LDA gives trigonal TiW3C2Ge2 (#156) a V/N of 12.8 Å3/atom. PET-OMAD-S (machine-learned potential) gives monoclinic GaAlSSe2 (#8) (Cm ordered phase, 57% dissimilar pairs) a V/N of 23.5 Å3/atom. MS2 predicts that Ga2AlAs3 (I-4m2) (+2.4% biaxial strain in the (001) plane) has a V/N of 23.3 Å3/atom. Tersoff (force field) gives rhombohedral ordered Si0.2Ge0.8 (#166) a V/N of 22.1 Å3/atom.